Computed values

Within rev-vdW-DF2, the dissociation of SiHCl3* into SiHCl2* and Cl* on the Si-terminated (112) surface of tetragonal WSi2 precovered with 14.5 Si/nm² (slab cell with a surface area of 1.24 nm²) (remark: not checked against measurements; an adsorbed state may be short-lived; the surface itself rearranges; the search may have missed a lower arrangement of the layer) is found to have a surface reaction energy ΔE, each adsorbate in its own cell of -1.39 eV.
Within RPBE//rev-vdW-DF2, the reaction SiH3CH3* → SiH2CH3* + H* on Co/Si-terminated CoSi(100) precovered with 3.2 Me-amd per nm² (1.56 nm² cell, Me-amd: N,N'-dimethylacetamidinate) (remark: not checked against measurements; it may split as it lands; the layer rearranges into a lower form than its reference; the layer has a lower arrangement that the search missed) is found to have a surface reaction energy ΔE, each adsorbate in its own cell of -0.07 eV.
the bond-breaking step CH3CH2I* → CH3CHI* + hydrogen adatom on iridium (111) with a preadsorbed CH2CHCH2 density of 2.9 nm⁻² (slab cell with a surface area of 1.03 nm²) was studied in rev-vdW-DF2 (remark: not checked against measurements), where its surface reaction energy ΔE, each adsorbate in its own cell equals -0.13 eV.
Within RPBE//rev-vdW-DF2, the reaction MoH2Cp2* + O* → MoH2(cyclo[CCHCHCHCH])(Cp)* + OH* on Mo(111) (remark: this method puts whole depositions too far uphill; an adsorbate's ring lies on the surface, and has nearly left its metal) is found to have a surface reaction energy ΔE, each adsorbate in its own cell of -0.04 eV.